First-principles data

HSE06 on r2SCAN geometries predicts that the 48 In atoms in amorphous oxide of In and Zn in the atomic ratio 2:1 (melt-quench model no. 6, without defects) (remark: such values missed their lab check, which had only other elements; a learned potential made the glass) has an overall mean magnitude of the ¹¹⁵In NMR quadrupolar coupling C_Q of 194 MHz, a mean absolute ¹¹⁵In C_Q of the 18 InO5 sites of 180 MHz and a mean absolute ¹¹⁵In C_Q of the 28 InO6 sites of 205 MHz. HSE06 on r2SCAN geometries gives the 12 In atoms in amorphous oxide of In and Ga in the atomic ratio 1:5 (melt-quench model no. 3, without defects) (remark: such values missed their lab check, which had only other elements; a learned potential made the glass) an overall mean magnitude of the ¹¹⁵In NMR quadrupolar coupling C_Q of 220 MHz, a mean absolute ¹¹⁵In C_Q of the 5 InO5 sites of 224 MHz and a mean absolute ¹¹⁵In C_Q of the 7 InO6 sites of 217 MHz. HSE06 on r2SCAN geometries predicts that the 12 In atoms in amorphous In-Ga-Zn oxide (In:Ga:Zn = 1:4:1) (defect-free, quenched sample 6) (remark: such values missed their lab check, which had only other elements; a learned potential made the glass) has an overall mean magnitude of the ¹¹⁵In NMR quadrupolar coupling C_Q of 188 MHz, a mean absolute ¹¹⁵In C_Q of the 6 InO5 sites of 198 MHz and a mean absolute ¹¹⁵In C_Q of the 4 InO6 sites of 170 MHz. r²SCAN gives the 36 In atoms in amorphous In-Zn oxide (In:Zn = 1:1) (defect-free, quenched sample 6) (remark: such values missed their lab check, which had only other elements; a learned potential made the glass) an overall mean magnitude of the ¹¹⁵In NMR quadrupolar coupling C_Q of 206 MHz, a mean absolute ¹¹⁵In C_Q of the 15 InO5 sites of 240 MHz and a mean absolute ¹¹⁵In C_Q of the 19 InO6 sites of 166 MHz. r²SCAN predicts that the 24 In atoms in amorphous oxide of In and Zn in the atomic ratio 1:2 (melt-quench model no. 5, without defects) (remark: such values missed their lab check, which had only other elements; a learned potential made the glass) has an overall mean magnitude of the ¹¹⁵In NMR quadrupolar coupling C_Q of 188 MHz, a mean absolute ¹¹⁵In C_Q of the 3 InO4 sites of 207 MHz, a mean absolute ¹¹⁵In C_Q of the 7 InO5 sites of 228 MHz and a mean absolute ¹¹⁵In C_Q of the 14 InO6 sites of 163 MHz.